First-principles data

PET-OMat-S (machine-learned potential) predicts that rhombohedral Pb5Sn2Si [R3m, rhombohedral] has an elastic stiffness constant C44 of 9.53 GPa, a maximum phonon frequency at Γ (simulation cell) of 252.6 cm⁻¹, a Voigt-Reuss-Hill Poisson ratio ν_VRH of 0.351, an isotropic aggregate V_P of 2.533 km s⁻¹, a v_t (polycrystal) of 1.213 km s⁻¹ and a Debye temperature from elastic constants of 120.2 K.

MACE-MPA-0 (machine-learned potential) gives tetragonal ordered Si0.1Ge0.9 [I-4m2, tetragonal] an elastic stiffness constant C44 of 54.55 GPa, a Voigt-Reuss-Hill Poisson ratio ν_VRH of 0.258, a Vickers hardness predicted by an empirical model of 6.536 GPa, an isotropic aggregate V_P of 5.196 km s⁻¹, a v_t (polycrystal) of 2.966 km s⁻¹ and a Debye temperature from elastic constants of 345.0 K.

PET-MAD-S 1.6 (machine-learned potential) gives tetragonal In4YN5 [I-4m2, tetragonal] an elastic stiffness constant C44 of 65.76 GPa, a Voigt-Reuss-Hill Poisson ratio ν_VRH of 0.341, an isotropic aggregate V_P of 5.495 km s⁻¹, a v_t (polycrystal) of 2.702 km s⁻¹ and a Debye temperature from elastic constants of 357.4 K.

MACE-MPA-0 (machine-learned potential) predicts that Li2CrO2 [P-3m1] (remark: not the ground state) has an elastic stiffness constant C44 of 8.42 GPa and a Voigt-Reuss-Hill Poisson ratio ν_VRH of 0.339.

PET-OMat-S (machine-learned potential) predicts that hexagonal Al2Cu4TiHf [P-6m2, hexagonal] has an elastic stiffness constant C44 of 67.11 GPa, a Voigt-Reuss-Hill Poisson ratio ν_VRH of 0.272, an isotropic aggregate V_P of 5.428 km s⁻¹, a v_t (polycrystal) of 3.039 km s⁻¹ and a Debye temperature from elastic constants of 411.3 K.

PET-OMAD-S (machine-learned potential) predicts that trigonal Mg2CaPAs [P3m1, trigonal] has an elastic stiffness constant C44 of 42.97 GPa, a Voigt-Reuss-Hill Poisson ratio ν_VRH of 0.212, an isotropic aggregate V_P of 5.938 km s⁻¹, a v_t (polycrystal) of 3.589 km s⁻¹ and a Debye temperature from elastic constants of 421.6 K.

MACE-MPA-0 (machine-learned potential) gives SrIrSi [P4/nmm] (remark: doubtful: it relaxed to a cell whose proportions differ from the given one's by over 8%) an elastic stiffness constant C44 of 33.21 GPa, a Voigt-Reuss-Hill Poisson ratio ν_VRH of 0.156, an isotropic aggregate V_P of 3.436 km s⁻¹, a v_t (polycrystal) of 2.194 km s⁻¹ and a Debye temperature from elastic constants of 251.1 K.

PET-OMat-S (machine-learned potential) predicts that hexagonal SnInZr4N2 [P-6m2, hexagonal] has an elastic stiffness constant C44 of 76.38 GPa, a Voigt-Reuss-Hill Poisson ratio ν_VRH of 0.286, an isotropic aggregate V_P of 5.375 km s⁻¹, a v_t (polycrystal) of 2.943 km s⁻¹ and a Debye temperature from elastic constants of 375.9 K.

SevenNet-0 (machine-learned potential) predicts that hexagonal Ag2Cu3Sr [P6/mmm, hexagonal] has an elastic stiffness constant C44 of 24.93 GPa, a Voigt-Reuss-Hill Poisson ratio ν_VRH of 0.340, an isotropic aggregate V_P of 3.803 km s⁻¹, a v_t (polycrystal) of 1.873 km s⁻¹ and a Debye temperature from elastic constants of 235.7 K.

PET-OMAD-S (machine-learned potential) predicts that tetragonal Al7PSb6 [I-4m2, tetragonal] has an elastic stiffness constant C44 of 38.56 GPa, a Voigt-Reuss-Hill Poisson ratio ν_VRH of 0.269, a Vickers hardness predicted by an empirical model of 4.511 GPa, an isotropic aggregate V_P of 4.821 km s⁻¹, a v_t (polycrystal) of 2.709 km s⁻¹ and a Debye temperature from elastic constants of 296.6 K.

MACE-MPA-0 (machine-learned potential) gives rhombohedral Bi4Ga4CdS [R3m, rhombohedral] an elastic stiffness constant C44 of 13.91 GPa, a Voigt-Reuss-Hill Poisson ratio ν_VRH of 0.334, an isotropic aggregate V_P of 3.124 km s⁻¹, a v_t (polycrystal) of 1.560 km s⁻¹ and a Debye temperature from elastic constants of 165.4 K.

SevenNet-l3i5+D3(BJ) (machine-learned potential) predicts that Ga7P5As2 [R3m] has an elastic stiffness constant C44 of 30.89 GPa, a Voigt-Reuss-Hill Poisson ratio ν_VRH of 0.292, a Vickers hardness predicted by an empirical model of 5.386 GPa, an isotropic aggregate V_P of 5.185 km s⁻¹, a v_t (polycrystal) of 2.812 km s⁻¹ and a Debye temperature from elastic constants of 339.4 K.

MACE-MPA-0 (machine-learned potential) gives rhombohedral GaAuS2 [R-3m, rhombohedral] an elastic stiffness constant C44 of 14.64 GPa and a Voigt-Reuss-Hill Poisson ratio ν_VRH of 0.353.

SevenNet-l3i5 (machine-learned potential) predicts that rhombohedral AgScSSe [R3m, rhombohedral] has an elastic stiffness constant C44 of 13.98 GPa, a Voigt-Reuss-Hill Poisson ratio ν_VRH of 0.367, an isotropic aggregate V_P of 4.287 km s⁻¹, a v_t (polycrystal) of 1.964 km s⁻¹ and a Debye temperature from elastic constants of 232.2 K.

PET-OMAD-S (machine-learned potential) gives tetragonal ordered Sn0.125Ge0.125Si0.75 [P-42m, tetragonal] an elastic stiffness constant C44 of 51.57 GPa, a Voigt-Reuss-Hill Poisson ratio ν_VRH of 0.271, a Vickers hardness predicted by an empirical model of 6.256 GPa, an isotropic aggregate V_P of 6.217 km s⁻¹, a v_t (polycrystal) of 3.484 km s⁻¹ and a Debye temperature from elastic constants of 412.7 K.

SevenNet-0 (machine-learned potential) gives trigonal V3TiC2 [P3m1, trigonal] an elastic stiffness constant C44 of 50.70 GPa, a Voigt-Reuss-Hill Poisson ratio ν_VRH of 0.328, an isotropic aggregate V_P of 6.814 km s⁻¹, a v_t (polycrystal) of 3.451 km s⁻¹ and a Debye temperature from elastic constants of 508.0 K.